## gaseous OBr2, name: oxygen dibromide
ωB97X-D3(BJ) results
oxygen–bromine distance (centre to ligand): 1.819 angstrom
θ_Br-O-Br: 113 degrees